First-principles data

Compound & Space group & Theory & Result \\
\hline
ZrCuSn2 & P4/nmm & DFT (r2SCAN) & states at the Fermi level per eV per atom of its element (Zr 4d) 1.07; states at the Fermi level per eV per atom of its element (Cu 3d) 0.12; states at the Fermi level per eV per atom of its element (Sn 5s) 0.033; states at the Fermi level per eV per atom of its element (Sn 5p) 0.27 \\
tetragonal WRu$_3$Ga$_2$ & P4/mmm, #123 & DFT (r2SCAN) & states at the Fermi level per eV per atom of its element (W 5d) 1.37; states at the Fermi level per eV per atom of its element (Ru 4d) 0.60; states at the Fermi level per eV per atom of its element (Ga 4s) 0.014; states at the Fermi level per eV per atom of its element (Ga 4p) 0.086 \\